Simulation summary

RPBE ΔSCF on r2SCAN+rVV10 geometries gives a C atom (bonded to 2 H and 2 C; one of 2 alike) of intact adsorbed BuOH on clean (100) surface of TiN (coverage 0.86 per nm²) (remark: its lab check passed, but had no case like this; the hole is probably overscreened in this small cell) an EB(C 1s) (EF = 0, calibrated to one experimental line) of 286.39 eV.
RPBE//r2SCAN+rVV10 gives the reaction Si-H* + RuCp2 → Si-Ru(C5H5)* + CpH (ligand exchange on a hydrogen-ended surface) on Si(100)-2×1 with both atoms of every dimer capped by a single H (1.18 nm² cell) (remark: not checked against measurements) a binding energy before reaction (negative if bound) of 0.36 eV and a reaction energy ΔE, separated reactants → separated products of 1.70 eV.
r2SCAN+rVV10 predicts that the Cu_6 cluster on a 1T-HfS₂ monolayer (lowest flat-lying form) (remark: the flat form isn't level) has a shortest intracluster Cu–Cu distance of 2.28 Å, a shortest distance to a surface S atom of 2.21 Å, a Σq_Bader over the cluster atoms of 1.28 e, a ms of the cluster (Hirshfeld, net) of 0.0 Bohr magnetons and an E_adh, frozen free-cluster reference (positive = bound) of 5.31 eV.
one-shot HSE06 on r2SCAN+rVV10 orbitals and geometries predicts that a free-standing (001) film of 6 cation layers cut from polar orthorhombic (Pca21) Hf0.5Zr0.5O2 (polar axis c, Hf and Zr in alternate planes, with 1 × (O²⁻ added on the positive face and O²⁻ taken off on the negative face) per 26 Å² cell, faces named by its polarization as cut) (remark: not checked against measurements) has a parent-crystal ΔE vs. bulk monoclinic (P21/c) of 66.7 meV per cation.
r2SCAN predicts that a Ga atom (bonded to 4 O; 3.98 Å from the defect) at an O vacancy holding two H (charge +2; as one H on metal and a hydroxyl; the missing O was bonded to 2 Ga and 1 Zn; nearest metals Ga at 1.7 Å, Zn at 1.9 Å, Ga at 2.5 Å, Ga at 3.1 Å and In at 3.5 Å) in amorphous phase of In-Ga-Zn-O with 1:3:2 cation stoichiometry (remark: such values missed their lab check; a learned potential made the glass) has a ⁷¹Ga quadrupole coupling constant (C_Q) of 9.3 MHz and a quadrupole asymmetry parameter η of 0.56.
r2SCAN predicts that an In atom (bonded to 5 O; 3.92 Å from the defect) at interstitial H (charge -1; as H on metal; nearest metals Zn at 1.6 Å, Zn at 1.8 Å, In at 2.6 Å, In at 2.8 Å and Zn at 3.2 Å) in amorphous InZnO_x (In/Zn = 1/1) (remark: such values missed their lab check, which had only other elements; a learned potential made the glass; usually not the lowest form at this charge; includes a lasting rearrangement of the glass) has a ¹¹⁵In NQCC (C_Q) of -219 MHz and a quadrupole asymmetry parameter η of 0.28.
PBE0-D3(BJ)//ωB97X-D3(BJ) predicts that cleavage of the MoF₅–OH bond in gas-phase MoF₅(OH) (remark: not checked against measurements) has a bond dissociation energy at 0 K of 2.73 eV.
LAK on r2SCAN geometries gives an O atom (bonded to 2 In and 2 Zn; 3.58 Å from the defect) at an O vacancy holding one H (charge +1; as H on metal; the missing O was bonded to 2 In and 2 Zn; nearest metals Zn at 1.9 Å, In at 2.0 Å, In at 2.2 Å, Zn at 2.4 Å and Zn at 3.0 Å) in amorphous In-Ga-Zn oxide (In:Ga:Zn = 5:1:6) (remark: such values missed their lab check; a learned potential made the glass) a ¹⁷O C_Q of 2.12 MHz.
r2SCAN-D4//ωB97X-D3(BJ) predicts that gaseous FeCpCl(CO)⁻ (quartet, anion of: carbonylchloro(cyclopentadienyl)iron) (remark: a ground state's spin is unsure) has a doublet–quartet electronic energy gap (ED − EQ) of -0.25 eV.
rev-vdW-DF2 predicts that AlF adsorbed on the Al/Co termination of CoAl(110) has a ΔE_ZPE,ads of 0.05 eV, a net QTAIM charge on the adsorbate of 0.74 e, an adsorption-induced work function change at a coverage of one adsorbate per 0.91 nm² of 0.49 eV and a highest harmonic vibrational frequency of the adsorbate of 827 1/cm.
r2SCAN with semicore states predicts that a Ga atom (bonded to 4 O at 1.81 to 1.88 Å) in a-InGaZnO₄ at a low density of 5.24 g/cm³ (defect-free, quenched sample 4) (remark: such values missed their lab check; a learned potential made the glass) has a ⁷¹Ga quadrupole coupling constant (C_Q) of 15.6 MHz.
rev-vdW-DF2 gives the SiH₃OC(CH₃)(CHC(CH₃)(O)) adsorbate on Pt(111) (remark: this method missed its lab check; a lower, chelated state may have been missed) a chemisorption or physisorption energy (negative if bound) of -1.20 eV and a formation energy (gas-phase reference states: CH₄, H₂O, SiH₄, H₂) of 3.95 eV.